First-principles data

DFT (r2SCAN) gives Cu2HfS3 (P2_1/m) (remark: without LO-TO splitting) a highest Γ-point phonon frequency of 398 cm⁻¹.